Computed values

r²SCAN with HSE06 band edges gives AlIr deposited on a-ZrO2 (remark: a learned potential made the glass; doubtful) a p-SBH of 3.81 eV.
DFT-r2SCAN predicts that tetragonal Pa2HfSiN2 in I41/amd (temperature: 300) (remark: without scattering by electrons; metallic, and in good metals electrons carry most of the heat; the lattice part leaves out scattering by electrons, so may be too high) has an average LTC at 300 K excluding isotope scattering, from r2SCAN Boltzmann transport calculations of 40.96 W m-1 K-1.